formula, symmetry, system, theory, shortest distance between the two Mo atoms [Å]
Ti8MoSi3C3, Cmcm, far pair, r²SCAN, 4.232